non-crystalline SiO2 with 4.1 surface OH groups per square nanometer, reaction O-[C4H12NSi]* + Mo(NtBu)2(NMe2)2 → O-Mo(NtBu)2(NMe2)* + [C4H12NSi]NMe2 (Mo(NtBu)2(NMe2)2 = bis(tert-butylimido)bis(dimethylamido)molybdenum) at a full inhibitor layer of bis(dimethylamino)dimethylsilane (bound by SiMe2(NMe2)2 + H* → SiC4H12N* + C2H7N; 2.1 per nm²), 1.45 nm² cell; r²SCAN+rVV10 (remark: not checked against measurements; from a constrained structure, not a true saddle; one patch of a glass that a learned potential made; the slab has a lower form); transition-state energy (relative to the separated reactants) 1.26 eV; activation barrier (from the adsorbed state) 2.05 eV
amorphous Si3N4 with 4.3 NH2 and 4.3 NH per nm², reaction Hf(NMe2)4 → HfC8H24N4* (in which the surface's N-Si bond parts; Hf(NMe2)4 = tetrakis(dimethylamido)hafnium), 1.16 nm² cell; rev-vdW-DF2//r²SCAN+rVV10 (remark: r2SCAN+rVV10 missed its lab check on barriers; its edge-sharing tetrahedra may be unusually reactive; one patch of a glass that a learned potential made; the slab has a lower form); transition-state energy (relative to the separated reactants) 0.30 eV
bare W(110) surface, reaction MoOCl4 → MoOCl3* + Cl* at a full inhibitor layer of butanal (bound by butanal → C4H7O* + ½ H2; 4.0 per nm²), less one molecule per cell,, 1.48 nm² cell; r²SCAN+rVV10 (remark: not checked against measurements; from a constrained structure, not a true saddle; the inhibitors move aside, over an unknown barrier); transition-state energy (relative to the separated reactants) -3.91 eV; activation barrier (from the adsorbed state) 0.05 eV
bare Ru(0001) surface, reaction Ru(EtCp)(NC4H4) → C11H12NRu* + H* (by C-H scission; Ru(EtCp)(NC4H4) = (ethylcyclopentadienyl)(pyrrolyl)ruthenium) at a full inhibitor layer of acetic acid (bound by AcOH → C2H3O2* + ½ H2; 7.6 per nm²), less one molecule per cell,, 1.57 nm² cell; optB88-vdW//r²SCAN+rVV10 (remark: not checked against measurements; the top may be a constrained point on the way into the layer); transition-state energy (relative to the separated reactants) 1.18 eV; activation barrier (from the adsorbed state) 1.97 eV; shift of the transition-state energy by the inhibitor (inhibited less uninhibited surface, each at its best site) 4.11 eV
non-crystalline Al2O3 with 7.2 surface OH groups per square nanometer, reaction triazole → C2H2N3* + H* (by N-H scission; triazole = 1,2,4-triazole), 1.11 nm² cell; r²SCAN+rVV10 (remark: this method missed its lab check on barriers; one patch of a glass that a learned potential made; other bonds change too; the slab has a lower form); transition-state energy (relative to the separated reactants) -0.75 eV